Computed values

At the B3LYP-D4/C-PCM level, the transition state in the aqueous cleavage of the Ge-Ge bond of GeH2-Ge on an edge of a ten-atom cage cut from germanium and capped with H, as on a (100) face (a cluster model of germanium) by HF (3 further explicit waters, etchant at 1 mol/L, direct path with no adduct; at this point: Ge-F forms, Ge-Ge breaks and 4 H transfers) shows a Ge(central)–Ge(leaving) bond length of 3.503 Å, an abs(ν_imag) of 1335 cm^-1, a r(Ge–F, forming) of 1.869 Å and an entering group–reaction centre–leaving group angle of 173 °.
At the B3LYP-D4/C-PCM level, the first intermediate in the aqueous cleavage of the Ge-Ge bond of Ge(GeH3)(OH)2-GeH3 (a cluster model of germanium) by OH⁻ (no further explicit waters, etchant at 1 mol/L, associative path; at this point: adduct) shows a Ge(central)–Ge(leaving) bond length of 2.454 Å.
At the B3LYP-D4/C-PCM level, the second intermediate in the aqueous cleavage of the Ge-Ge bond of Ge(GeH3)(OH)2-GeH3 (a cluster model of germanium) by HF2⁻ (3 further explicit waters, etchant at 1 mol/L, associative path; at this point: with the bond broken and a new group on the center) shows a Ge(central)–Ge(leaving) bond length of 4.086 Å, a Ge–F distance to the incoming group of 1.792 Å and an angle between the newly bound group and the leaving group at the reaction center of 147 °.
According to B3LYP-D4/C-PCM, the first transition state in the aqueous cleavage of the Ge-Ge bond of GeH(OH)2-GeH3 (a cluster model of germanium) by water (helped by NH3) (3 further explicit waters, etchant at 1 mol/L, associative path; at this point: Ge-O forms and H transfer) has a Ge(central)–Ge(leaving) bond length of 2.437 Å, an abs(ν_imag) of 909 cm^-1, a r(Ge–O, forming) of 2.133 Å and an entering group–reaction centre–leaving group angle of 86 °.
According to B3LYP-D4/C-PCM, the transition state in the aqueous cleavage of the Ge-Ge bond of Ge(GeH3)3-GeH3 (a cluster model of germanium) by acid hydrolysis with H3O⁺ (3 further explicit waters, etchant at 1 mol/L, direct path with no adduct; at this point: Ge-O forms, Ge-Ge breaks and 2 H transfers) has a Ge(central)–Ge(leaving) bond length of 2.707 Å and an abs(ν_imag) of 1223 cm^-1.
According to B3LYP-D4/C-PCM, the second intermediate in the aqueous cleavage of the Ge-Ge bond of Ge(OGeH3)(GeH3)2-GeH3 (a cluster model of germanium under its native oxide) by water (3 further explicit waters, in pure water, associative path; at this point: with the bond broken and a new group on the center) has a Ge(central)–Ge(leaving) bond length of 4.385 Å.
At the B3LYP-D4/C-PCM level, the first transition state in the aqueous cleavage of the Ge-Ge bond of GeH3-GeH3 (a cluster model of germanium) by OH⁻ with N(CH3)4⁺ (3 further explicit waters, etchant at 1 mol/L, its parts already together, direct path with no adduct; at this point: Ge-O forms, Ge-Ge breaks and H transfer) shows a Ge(central)–Ge(leaving) bond length of 2.950 Å, an abs(ν_imag) of 32 cm^-1, a r(Ge–O, forming) of 1.962 Å and an entering group–reaction centre–leaving group angle of 179 °.
At the B3LYP-D4/C-PCM level, the first transition state in the aqueous cleavage of the Ge-Ge bond of Ge(GeH3)(OH)2-GeH3 (a cluster model of germanium) by OH⁻ (4 further explicit waters, etchant at 1 mol/L, associative path; at this point: Ge-O forms and H transfer) shows a Ge(central)–Ge(leaving) bond length of 2.437 Å, an abs(ν_imag) of 869 cm^-1, a r(Ge–O, forming) of 2.813 Å and an entering group–reaction centre–leaving group angle of 75 °.